{"compound": "substitutional Sn on the Cu sublattice at the (211) twin boundary in θ-CuAl2", "system": "solute at its minimum-energy site, area per solute 0.74 nm²", "method": "r2SCAN", "remark": "a lower, rearranged form isn't counted", "shortest Sn-Cu distance from the solute [Å]": 2.47, "shortest Sn-Al distance from the solute [Å]": 2.73, "Voronoi volume of the Sn solute [Å³]": 15.6}